Calculated properties

* tetragonal PbTiO$_{3}$ with Sn replacing Ti at a head-to-tail 90° (101) domain wall, q = 0, defect site (0.5, 0.5, 0.5) in the nonpolar parent cell, 89 Å² of wall per defect: HSE06 on r²SCAN+rVV10 geometries (remark: not checked against measurements) energy of attraction between the defect and the domain wall (negative if they repel) 0.171 eV, absolute value of the defect energy difference between the two domains 0.001 eV
* α-quartz SiO2 [P3221], F on O's site next to interstitial H, charge -1, spin 1/2, about C1 symmetry, nucleus: O with 2 Si at 1.60 to 1.66 Å, 1.66 Å from the atom with the most spin: DFT-HSE06 (remark: this charge is never the stable one) ¹⁷O A-tensor eigenvalue of smallest magnitude -39.3 MHz, ¹⁷O principal hyperfine coupling constant (middle by magnitude) -40.5 MHz, ¹⁷O HFC principal value A$_{ii}$ (greatest in magnitude) -81.2 MHz, core-polarization contribution to the ¹⁷O isotropic hyperfine coupling constant 10.2 MHz
* melt-quenched amorphous InGaZnO$_{4}$ (quench rate 270 K/ps), O atom (neighbours Ga at 2.06 Å (which has 5 O), Zn at 2.12 Å (4 O), In at 2.22 Å (5 O), In at 2.41 Å (4 O), In at 2.55 Å (5 O); 5.05 Å from the defect) at an O vacancy holding one H (charge 0; as H on metal; the missing O was bonded to 1 In, 1 Ga and 1 Zn; nearest metals Zn at 1.4 Å, Ga at 2.0 Å, In at 3.0 Å, In at 3.2 Å and Ga at 3.3 Å): HSE06 on r²SCAN geometries (remark: a learned potential made the glass; it may ionize in a larger cell; this form is never the stable one in HSE06) integrated s spin density within the atom's PAW sphere 0.011 electrons, atomic p spin population (PAW sphere) 0.084 electrons
* gas-phase abstraction from SiBr$_{4}$ by atomic hydrogen to form SiBr$_{3}$ and HBr: PBE0-D3(BJ)//ωB97X-D3(BJ) enthalpy change of the reaction at 298 K 3.0 kJ mol⁻¹
* ($\bar{1}$11)-oriented monoclinic HfO$_{2}$ after surface hydroxylation (2.3 × 10¹⁴ terminal and 2.3 × 10¹⁴ bridging OH groups/cm²), C atom (in C8H8O2Ru; bonded to O and Ru; one of 2 alike) of the adsorbed product of the step Ru(chd)(CO)3 → Ru(chd)(CO)2* + CO (chd = 1,3-cyclohexadiene), at a coverage of 0.76/nm²: r²SCAN+rVV10 (remark: the product may have lower forms) carbon–oxygen bond length 1.15 angstrom, carbon–ruthenium bond length 1.88 angstrom, height h above the top non-H atom of the adsorbate-free slab 2.7 angstrom
* gas-phase reaction AlH2(NHMe) → AlH2 + NHMe: a collision-limit estimate on r²SCAN-D4//PBE0-D3(BJ) (remark: not checked against measurements) log10 of the upper-bound first-order rate constant (s⁻¹) in the high-pressure limit at 200 °C -25.3, log10 of the upper-bound first-order rate constant (s⁻¹) in the high-pressure limit at 300 °C -17.6, log10 of the upper-bound first-order rate constant (s⁻¹) in the high-pressure limit at 400 °C -12.3
* reactant complex of the gas-phase reaction Hf(CH3O)(MeCp)2(CH3) + B(OH)(OSiH3)2 → Hf(OB(OSiH3)2)(MeCp)2(CH3) + CH3OH, singlet; second reactant: a molecular model of boron's hydroxyl; surface modeled: silica: PBE0-D3(BJ)//ωB97X-D3(BJ) (remark: not checked against measurements) enthalpy at 298 K with respect to the infinitely separated reactants -41.7 kJ mol⁻¹
* diamond cubic silicon [No. 227], In–Al complex (InSi–AlSi), most stable geometry for each charge state: DFT-HSE06 relaxation volume in charge state -1 with the Fermi level at the valence band maximum 16.8 Å^3, defect relaxation volume in charge state -1 at E$_{F}$ = E$_{CBM}$ 19.6 Å^3, rate of change of the formation energy with equibiaxial tensile strain in (001), charge -1, Fermi level at the top of the valence band -129 meV/%, dE_f/dε for uniaxial stress ∥ [110] (ε > 0 in tension, q = -1, E$_{F}$ = E$_{VBM}$, min. over orientations) -89 meV/%, max ∂E$_{form}$/∂ε for [110] uniaxial stress, tension positive, maximum taken over orientations, charge state q = -1, ε$_{F}$ = VBM -32 meV/%